DFT results

orthorhombic Cu5Ga (Cmmm); r²SCAN+D3(BJ)-ATM; formation energy from the elements -0.07 eV per atom